Simulation summary

At the r2SCAN+rVV10 level, Tc(10-11) (P63/mmc) deposited on Cu(111) (Fm-3m), lattice match 4 shows a work of separation of 4.15 J/m², a shortest distance across of 2.46 Å and a contact potential of -0.0503 eV.
According to r2SCAN+rVV10 with HSE06 band edges, Cu2CdGeSe4(103) (I-42m)/Rb2Te(111) (Fm-3m), lattice match 2 has a valence offset (film less substrate) of 0.136 eV and a conduction offset (film less substrate) of -1.56 eV.
According to r2SCAN+rVV10, GaAs(110) (F-43m) deposited on CsS(011) (Immm) has a work of separation of 0.369 J/m², a shortest distance across of 2.69 Å and an interface dipole of 2.02 eV.
According to r2SCAN meta-GGA, Pt2Si on AlSb(001) has an interface energy of -0.0488 J/m².